With GGA-PBEsol, we obtain for Rb2PbSeSO6 in R-3m an E_f of -1.48 eV atom⁻¹.